{"compound": "bare (010) face of beta-Ga2O3", "system": "surface Ga atom (bonded to 3 O, and to Cl of the adsorbate; 0.3 Å below the adsorbate-free surface's top heavy atom) beside reacted MoO2Cl2 (split into ClMoO2 (on Ga and O) and Cl (on Ga)), θ = 0.73 nm⁻²", "method": "PBEsol ΔSCF on r²SCAN+rVV10 geometries", "remark": "its lab check passed, but had no case like this; the surface is metastable, as it has a lower form; other products may be lower", "Ga 2p3/2 BE shift from the substrate signal [eV]": 0.17}
{"compound": "gaseous gallium triiodide (GaI3)", "system": "Ga atom (bonded to 3 I), gas phase, single molecule", "method": "all-electron r²SCAN ΔSCF on r²SCAN+rVV10 geometries", "remark": "its lab check passed, but lacked some of these elements", "Ga 2p3/2 core-level shift (CLS) from gallium coordinated to 3 C in an isolated GaMe3 molecule [eV]": 1.97}